Calculated properties

Compound	Case	Method	Remark	Result
V_O+H near the interface of the HfO2/SiO2/Si(001) stack (model 2)	0.0 Å inside the Si from interface 1, where its top (001) surface meets SiO2	HISS	one site in one model; the same calculation in HSE06 missed its lab check	(+1/-1) charge transition level above the Si VBM 1.12 eV
H interstitial close to the Si(111)/SiO2 interface	2.0 Å deep in the amorphous SiO2 measured from interface #1, number of bonds: 1 to O for charge +1 e, 1 to Si for charge -1 e	HISS	one site in one model; its rebonding leaves an atom further out short of a bond; the defect moves or rebonds away from this site; its depth differs with its charge; the same calculation in HSE06 missed its lab check	(0/-1) charge transition level above the Si VBM 1.21 eV
Si4O5N2 on Si(001)	Si dangling bond (backed by three Si, a centre of the Pb family) with B in place of the Si near the interface, 0.9 Å into the Si from interface 1	HISS	one site in one model; the same calculation in HSE06 missed its lab check	(0/-1) charge transition level above the Si VBM 1.00 eV